r2SCAN meta-GGA gives the (101) surface of SrAuSi (space group I4̄m2, no. 119) a surface energy per unit area of 0.88 J m⁻².
r2SCAN+rVV10 gives the (11̄3) surface of Ca₃La₈N₉H₂ (space group P1̄, no. 2) a surface energy per unit area of 0.82 J m⁻².
r2SCAN meta-GGA gives the (100) surface of NdPaN₂Se (space group Pnnm, no. 58) a surface energy per unit area of 1.06 J m⁻².
r2SCAN+rVV10 predicts that the (110) surface of Ca₂PdH₄ (space group I4/mmm, no. 139) has a surface energy per unit area of 0.90 J m⁻².
r2SCAN meta-GGA gives the (10-11) surface of BaAg2 (space group P6/mmm) a surface energy per unit area of 0.52 J m⁻².
DFT (PBE) predicts that the (211) surface of La3Sn (space group Pm-3m) has a surface energy per unit area of 0.85 J m⁻².
r2SCAN+rVV10 predicts that the (011̄2) surface of K₂BaPo₂ (space group P3̄m1, no. 164) has a surface energy per unit area of 0.30 J m⁻².
r2SCAN meta-GGA predicts that the (100) surface of Pd3TlH (space group Pm-3m) has a surface energy per unit area of 1.26 J m⁻².
r2SCAN meta-GGA predicts that the (111) surface of BaRh2 (space group Fd-3m) has a surface energy per unit area of 0.80 J m⁻².
r2SCAN+rVV10 gives the (110) surface of Rb₃ScAs₂ (space group Ibam, no. 72) a surface energy per unit area of 0.36 J m⁻².
r2SCAN meta-GGA predicts that the (111) surface of Ba₃Rh₇B₆ (space group F222, no. 22) has a surface energy per unit area of 1.08 J m⁻².
r2SCAN+rVV10 predicts that the (101̄3) surface of SrCu₂Si (space group P6₃/mmc, no. 194) has a surface energy per unit area of 1.20 J m⁻².
r2SCAN meta-GGA gives the (101) surface of Hf₂Si (space group I4/mcm, no. 140) a surface energy per unit area of 2.32 J m⁻².
r2SCAN meta-GGA gives the (100) surface of γ-Nb4N3 (space group I4/mmm) a surface energy per unit area of 1.76 J m⁻².
DFT (PBE) gives the (110) surface of C15 HfW₂ a surface energy per unit area of 3.08 J m⁻².
r2SCAN meta-GGA gives the (001) surface of BaTm₂NiO₅ (space group P4/mbm, no. 127) (ISPIN = 1) a surface energy per unit area of 1.61 J m⁻².